DFT results

Within DFT (LDA), the (10-10) surface of ScAl2 [P63/mmc] (4.6 Å film) is found to have a work function Φ of 3.83 eV. Within DFT-r2SCAN, Mg2Ni3As [P63/mmc, no. 194] is found to have an electronic density of states near the Fermi level (within about 0.4 eV) of 0.492 states/eV per atom. Within DFT-PBEsol, Zr2VN2(001) surface [C2/m, no. 12] (11.0 Å film) is found to have a work function Φ of 3.64 eV. Within DFT-HSE06, a neutral Bi-on-Fe antisite in FeBiO4 [I41md] (36-atom cell) (remark: doubtful: the cells may be in different spin or electronic states, so their differences needn't come from the stated change) is found to have an electronic density of states near the Fermi level (within about 0.4 eV) of 0.089 states/eV per atom, a spin polarization P close to the Fermi level of -7.25 %, a total spin magnetic moment of the cell of 15.61 μ_B and a highest spin moment of any atom of 4.071 μ_B.